According to G₀W₀@r2SCAN, pyrite-type CdSe2 (space group No. 205) has a theoretical band gap by G0W0 of 1.63 eV.